Computed values

| Formula | Symmetry | Case | Functional | Electron conductivity effective mass (HSE06) [m0] |
|---|---|---|---|---|
| β-silicon carbide | - | carriers: electrons | a thermal average over PBEsol's bands (fitted to HSE06's) | 0.291 |
| InSbSe3 | Pnma | - | a thermal average over PBEsol's bands (fitted to HSE06's, with spin-orbit coupling) | 0.369 |